First-principles data

* ZB GaN containing hafnium dopants on 12.5% of cation sites and compensating cation vacancies at a site fraction of 4.17%, stress-free, one quasi-random Ga40Hf6N48 cell: r2SCAN+rVV10 effective coordination number of Hf 4.0, d_mean(Hf), bond length 2.068 Å, effective coordination number of Ga 4.0, d_mean(Ga), bond length 1.947 Å, effective coordination number of N 3.8, d_mean(N), bond length 1.958 Å